First-principles data

- TiNb2Ru3 (P4/mmm), Ta substituting for Ti, 1 in 4: DFT (PBEsol) DOS within ~0.4 eV of EF 0.912 states/eV per atom